Simulation summary

Compound	Symmetry	Functional	Result
Nb₂GaN	P6₃/mmc, hexagonal	DFT-r2SCAN	bulk modulus B 212 GPa
La₂Ni₄InAs₃	P4̄m2, tetragonal	DFT-r2SCAN	4p-projected local density of states at the Fermi level per eV per arsenic atom 0.29
Y₄CSe	C2/c, monoclinic	DFT-r2SCAN	magnetic moment 0.00 Bohr magnetons per atom
Sr3CrTa2O9	P-3m1	r2SCAN+U	logarithmic volume derivative of the magnetic moment 0.38; modulus of hydrostatic compression 185 GPa
Y₃AgAl₃	C2/m, monoclinic	DFT-r2SCAN	4d-projected local density of states at the Fermi level per eV per yttrium atom 0.87; 4d-projected local density of states at the Fermi level per eV per silver atom 0.072; 3p-projected local density of states at the Fermi level per eV per aluminum atom 0.39
K2GeF8	C2/m	DFT-HSE06	computed VBM–CBM gap 5.81 eV
ordered PtGe₀.₅Si₀.₅	Pmc2₁, orthorhombic	DFT-r2SCAN	L* value 73; colour parameter a* 2; color parameter b* -5; C*_ab 5
half-Heusler TiPdSn	F-43m	DFT-r2SCAN	avg. Bader charge (Ti) 1.47 e; avg. Bader charge (Pd) -1.46 e; avg. Bader charge (Sn) 0.00 e
CsRbSiTe2Se	C2/m	r2SCAN+rVV10 shifted to the HSE06 gap	computed absorption onset energy minus bandgap 0.40 eV; optical absorption edge at 10 μm⁻¹ (direct transitions only) 3.37 eV; optical absorption coefficient for vertical transitions at a wavelength of 589 nm 0.00 per μm; limiting efficiency of a 0.5-micrometre-thick solar cell based on the direct absorption spectrum 6.5 %
Ca₂MgSn₂	P4/mbm, tetragonal	DFT-r2SCAN	site-projected magnetic moment of Ca 0.03 μB; site-projected magnetic moment of Mg 0.03 μB
Ag₇Au₃Sb	P3m1, trigonal	DFT-r2SCAN	N(E_F) with SOC 0.29 per eV per atom
C₁₃H₁₁ClN₂O₂	P1̄, triclinic	r2SCAN+rVV10	number of 2p electrons per nitrogen atom in filled states 3.7; normalized first moment of the occupied N 2p projected density of states about the VBM -6.10 eV; number of 3p electrons per chlorine atom in filled states 5.1; normalized first moment of the occupied Cl 3p projected density of states about the VBM -3.11 eV
Re₄Si₇	Cm, monoclinic	DFT-r2SCAN	number of 5d electrons per rhenium atom in filled states 6.3; centroid of the occupied Re 5d PDOS (E_F = 0) -3.51 eV; number of 3p electrons per silicon atom in filled states 2.7; centroid of the occupied Si 3p PDOS (E_F = 0) -5.09 eV
Ti₂SbS	R3m, rhombohedral	DFT-r2SCAN	avg. Bader vol. (Ti) 10.8 Å³; avg. Bader vol. (Sb) 28.7 Å³; avg. Bader vol. (S) 20.7 Å³
BaAg₂SiTe₂S₂	C2, monoclinic	r2SCAN+rVV10	hull distance 85 meV per atom; cohesive energy (E_coh) 3.88 eV atom⁻¹; mass density 5.41 g/cm^3; ΔH_f (incl. SOC) -0.804 eV atom⁻¹
Ag₃NbTe₂S₂	Cmm2, orthorhombic	r2SCAN+rVV10 shifted to the HSE06 gap	n (E ∥ a, λ = 589 nm) 3.34; real part of the refractive index for E ∥ b at 589 nm 2.91; refractive index n in the crystallographic c direction at λ = 589 nm 2.95